SrNi2In2, (001) film, about 10 Å thick (on the ordered crystal's own axes) by r²SCAN => work function 4.1 eV
Ag3Cu2Al2 (R3m), (11-20) surface plane, 5.6 Å thick by r²SCAN+SOC (remark: doubtful: it includes the strain energy of another functional's geometry) => surface energy 1.1 J/m2
Fe2Ni3Cu (P4/mmm), (1 0 1) surface plane, 12.1 Å thick by r²SCAN+rVV10 => work function 4.4 eV
LaRu2GeP (I4mm), neutral Ge-on-Ru antisite, 25-atom cell by HSEsol => density of states within about 0.4 eV of the Fermi level 0.381 states/eV per atom